When the (110) surface of Ir8Pd in I4/mmm (11.5 Å film) is calculated with LDA (remark: doubtful: it includes the strain energy of another functional's geometry), the surface energy γ is 3.92 J/m2.
We ran HLE17 on the (100) face of In2TeS4 in I4/m, #87 (3.6 Å thick film) and found that its WF is 7.58 eV.
We ran r²SCAN+rVV10 on the (001) face of CaMg4Pd2 in P4_2/mnm, #136 (6.6 Å thick film) (remark: doubtful) and found that its density of states N(E) averaged over approximately E_F ± 0.2 eV is 0.506 states/eV per atom.
We ran HSE06 on Cu substituting for Mg in MgCd2HgS4 in I-42m (1 in 4) and found that its calculated HOMO-LUMO energy gap ΔE_HL is 0.000 eV.
When a neutral Ti vacancy (site 8 of 8) in Ti2PtNiGe2 in Pm (48-atom cell, from the pure elements) is calculated with r²SCAN, the formation energy is 4.77 eV.
When neutral Va_Ga (site 6 of 6) in ordered GaSe0.5S0.5 in Cm, #8 (36-atom supercell) is calculated with r²SCAN+D3(BJ), the mean outward relaxation of the nearest neighbours around the defect is -0.288 angstrom and the largest host-atom relaxation distance is 1.219 angstrom.
We ran r²SCAN on Bi_Ge in ordered Cd0.5Zn0.5Si0.5Ge0.5As2 in I-4, #82 (1 out of 5) and found that its lattice parameter a is 5.803 angstrom, its lattice constant c is 11.33 angstrom, its ⟨d⟩ from the doped site to its 4 NNs is 2.744 angstrom and its relative change in volume per atom is 2.538 %.
When Hf2TiCrC4 in C2/m, #12 is calculated with MACE-MPA-0 (machine-learned potential), the enthalpy of formation is -0.65 eV atom⁻¹.
When Zr2AuHg in Fmmm, #69 is calculated with SOGGA, the density of states N(E) averaged over approximately E_F ± 0.4 eV is 0.945 states/eV per atom.
When the (101) surface of Tb2O2Te in I4/mmm (3.7 Å film) is calculated with SevenNet-l3i5 (machine-learned potential), the surface energy γ is 0.68 J/m2.
When TiNiAl6 in C2/m, #12 is calculated with PET-OMat-S (machine-learned potential), the Hill shear modulus is 49.30 GPa, the E_VRH is 127.8 GPa, the polycrystalline Poisson's ratio ν (Hill average) is 0.296, the longitudinal sound speed in the polycrystalline material is 6.777 km s⁻¹, the transverse sound velocity v_t of the polycrystalline aggregate is 3.648 km s⁻¹ and the elastic-constant Debye temperature T_D is 491.2 K.
When an isolated sheet of dehydroxylated pyrophyllite (Al2Si4O11) (2-layer slab) is calculated with HSE06+D3, the cleavage energy E_cl is 0.18 J/m2.